{"compound": "AuAg2SiSe4", "space_group": "I-42m", "system": "(100) facet, 11.5 Å thick", "method": "r2SCAN meta-GGA", "CBM depth below vacuum [eV]": 5.83}
{"compound": "ordered W0.5Mo0.5S2", "space_group": "Cm", "system": "Sc-on-Mo substitution (Sc_Mo) (site 1 of 2), 1 out of 6", "method": "r2SCAN+D3(BJ)", "lattice constant a [Å]": 5.555, "cell length b [Å]": 3.207, "lattice constant c [Å]": 24.47, "mean distance between the dopant and its 6 nearest neighbours [Å]": 2.507, "per-atom volume change ΔV/V_0 [%]": 1.168}
{"compound": "Zr4Fe2As3", "space_group": "Amm2", "method": "HSE06 hybrid DFT", "remark": "doubtful", "V/N [Å³/atom]": 17.6}
{"compound": "Ti2TaW2Mo4", "space_group": "C2/m", "system": "(100) surface, 19.1 Å film", "method": "DFT (PBEsol)", "work function Φ [eV]": 4.28}
{"compound": "CaV2O5", "space_group": "Pmmn", "system": "Cr-on-vanadium substitution (Cr_V), 1 out of 8", "method": "DFT (PBEsol)", "remark": "not the ground state", "substitution energy E_sub [eV]": 1.79}
{"compound": "Ti4MoIr3", "space_group": "I4/mmm", "system": "(100) facet, 10.9 Å thick", "method": "HSE06 hybrid DFT", "remark": "doubtful: it includes the strain energy of another functional's geometry", "surface energy per unit area [J m-2]": 2.46}
{"compound": "CuGa5Te8", "space_group": "P-42m", "system": "neutral Cu-on-Ga antisite (Cu_Ga) (site 1 of 2), relative to the pure elements, supercell of 28 atoms", "method": "N12", "remark": "doubtful: it includes the strain energy of another functional's geometry", "energy of formation [eV]": 0.91}
{"compound": "YScAgZn", "space_group": "F-43m", "system": "(110) surface, 4.9 Å film", "method": "AM05", "DOS within ~0.2 eV of E_F [states/eV per atom]": 1.062}
{"compound": "V2Pd3", "space_group": "I4/mmm", "method": "DFT (PBEsol)", "remark": "without LO-TO splitting", "highest phonon wavenumber at q = 0 (without LO–TO splitting) [cm^-1]": 285}
{"compound": "Rb2PdSe2", "space_group": "Immm", "system": "Cs-on-Rb substitution (Cs_Rb), 1 out of 16", "method": "r2SCAN meta-GGA", "substitution energy E_sub [eV]": 0.02}
{"compound": "Fe3PtNi8", "space_group": "P2/m", "system": "neutral Pt-on-Ni antisite (Pt_Ni) (site 5 of 5), relative to the pure elements, supercell of 24 atoms", "method": "DFT (PBEsol)", "energy of formation [eV]": 0.08}
{"compound": "Mn2Ir9Rh", "space_group": "P4/mmm", "system": "Zn-on-Rh substitution (Zn_Rh), 1 out of 4", "method": "r2SCAN meta-GGA", "lattice constant a [Å]": 3.820, "lattice constant c [Å]": 11.49, "mean distance between the dopant and its 12 nearest neighbours [Å]": 2.719, "per-atom volume change ΔV/V_0 [%]": -0.043}
{"compound": "RhAuCu4", "space_group": "F-43m", "system": "neutral Cu vacancy defect (v_Cu), 24 atoms/cell", "method": "OFR2", "DOS within ~0.4 eV of E_F [states/eV per atom]": 0.495}
{"compound": "AuAlSeS", "space_group": "Cm", "method": "DFT-LDA", "V/N [Å³/atom]": 20.3}
{"compound": "hexagonal β-CuCNS", "system": "Te-on-S substitution (Te_S), 1 out of 8", "method": "BLYP", "remark": "doubtful: it includes the strain energy of another functional's geometry", "substitution energy E_sub [eV]": 0.84}
{"compound": "plattnerite (PbO2)", "system": "(110) facet, 7.1 Å thick", "method": "DFT (PBEsol)", "calculated minimum direct band gap [eV]": 0.416}